formula & space group & theory & formation enthalpy [eV atom⁻¹] \\
\hline
NbSi2P4H & P63/mmc & r2SCAN+rVV10 & -0.38 \\